Simulation summary

* HfF4(100) facet, ligand transfer F* + WCl6 → Cl* + WFCl5, which hands Cl to a top Hf atom (originally bonded to 6 F), 1.52 nm² cell: RPBE//r2SCAN+rVV10 (remark: r2SCAN+rVV10 missed its lab check on barriers; a more strongly bound state lies off this path) overall barrier (largest rise from any state to a later one, desorption included) 1.39 eV
* outward diffusion of N at the Al-terminated Al3Ti(110) surface, 1.4 N atoms/nm², from its most stable site 2.15 to 5 Å deep to that up to 2.15 Å deep: RPBE on rescaled rev-vdW-DF2 geometries (remark: not checked against measurements) overall barrier (without zero-point energy) 1.12 eV
* inward F diffusion at Cu(100), 1.7 F atoms/nm², from its most stable site on the surface to that 2.15 to 4.3 Å deep: BEEF-vdW on rescaled rev-vdW-DF2 geometries (remark: not checked against measurements; has an imaginary mode, so a lower structure may lie near; a lower route may have been missed; the saddle leads to a state with a displaced host atom) overall barrier (without zero-point energy) 2.91 eV
* α-cristobalite SiO2(101) terminated by 4.9 non-geminal single silanol groups per nm², reaction O-MoCl4* + MeOH → O-MoCl3(OMe)* + HCl (co-reactant's ligand exchange; following O-H* + MoCl5 → O-MoCl4* + HCl; the grafted Mo is bonded to one O of the surface), 1.63 nm² cell: HSE06-D3(BJ)//r2SCAN+rVV10 with a ωB97M-V cluster correction (remark: r2SCAN+rVV10 missed its lab check on barriers; the path ends above the lowest product, and the step's own rise may be far lower; the saddle may be that of another motion) overall barrier (largest rise from any state to a later one, desorption included) 1.25 eV
* OH-terminated amorphous InGaZnO4 (6.9 OH/nm²), reaction O-H* + O-Zr(C5H5)(NMe2)2* → (O)2Zr(C5H5)(NMe2)* + HNMe2 (later ligand exchange; following O-H* + ZrCp(NMe2)3 → O-Zr(C5H5)(NMe2)2* + HNMe2; the grafted Zr is bonded to two O of the surface), 1.16 nm² cell: r2SCAN+rVV10 (remark: this method missed its lab check on barriers; a higher saddle may lie on the way; may be largely strain; one patch of a glass that a learned potential made; the path ends above the lowest product, and the step's own rise may be far lower) overall barrier (largest rise from any state to a later one, desorption included) 1.56 eV
* inward P diffusion at Mo(110), 1.8 P atoms/nm², from its most stable site on the surface to that up to 2.15 Å deep: rev-vdW-DF2 (remark: not checked against measurements; the saddle leads to a state with a displaced host atom) overall barrier (without zero-point energy) 6.48 eV, zero-point correction to the barrier 0.01 eV, rate prefactor (300 °C) 1.9e+12 s⁻¹
* θ-TaN(0001), with a full layer of NH in the places of the next N, reaction N-H* + Hf(NMe2)4 → N-Hf(NMe2)3* + HNMe2 (first ligand exchange), 0.89 nm² cell: r2SCAN+rVV10 (remark: this method missed its lab check on barriers; a higher saddle may lie on the way; crowded by its periodic images; includes a rearrangement after desorption; its electronic state is in doubt) overall barrier (largest rise from any state to a later one, desorption included) 0.57 eV
* oxygen ingress at the stepped (10-15) face of ruthenium, the most weakly bound atom of an adsorbed layer of 14.8 O atoms/nm² (15 per cell), with the others left on the surface, from its most stable site up to 2.15 Å deep to that 2.15 to 4.3 Å deep: RPBE on rescaled rev-vdW-DF2 geometries (remark: not checked against measurements) overall barrier (without zero-point energy) 2.42 eV